First-principles data

gas-phase EI fragmentation pathway RhH2F + e⁻ → RhH2 + F⁺ + 2e⁻; r²SCAN-D4//ωB97X-D3(BJ) (remark: not checked against measurements; a species has a lower, rearranged form); thermochemical threshold energy at 0 K: 21.33 eV